Calculations on vacant O site near the boundary between non-crystalline Al2O3 and non-crystalline SiO2 (d_int = 0.5 Å (in a-SiO2, from interface #1)) with r²SCAN (remark: one site in one model; a metastable level in HSE06; the defect moves or rebonds away from this site; the same calculation in HSE06 missed its lab check) yield a (-1/-2) charge transition level above the a-Al2O3 VBM of 3.43 eV.

With HSE, we obtain for a near-interfacial C_i defect in the Al2O3-on-4H-SiC(0001) structure (1.7 Å into the 4H-SiC from interface 2, the C face, (000-1), of 4H-SiC against Al2O3, bonded to 2 C at charge +2, bonded to 2 C + 1 Si at charge -2) (remark: one site in one model; includes a wider rearrangement of the stack; the defect moves or rebonds away from this site; not converged with the cell's size; this method missed its lab check) a (0/-1) charge transition level above the a-Al2O3 VBM of 4.15 eV, a (0/-1) charge transition level below the CBM of amorphous Al2O3 of 1.29 eV, a trap energy E_T − E_V for the -1/-2 transition, with E_V of 4H-SiC of 2.67 eV, a -1/-2 transition level below the CBM of 4H-SiC of 0.47 eV, a (-1/-2) charge transition level above the a-Al2O3 VBM of 5.15 eV and a (-1/-2) charge transition level below the CBM of amorphous Al2O3 of 0.29 eV.

With HSE, we obtain for the arsenic vacancy near the interface between Al2O3 and Ga-terminated GaAs(001) (4.7 Å deep in GaAs, measured from interface 1 (upper cation-terminated (001) face of GaAs against Al2O3), 4 Ga neighbours) (remark: one site in one model; a metastable level; the defect moves or rebonds away from this site; this method missed its lab check) a (-2/-3) charge transition level above the a-Al2O3 VBM of 3.45 eV and a (-2/-3) charge transition level below the CBM of amorphous Al2O3 of 1.99 eV.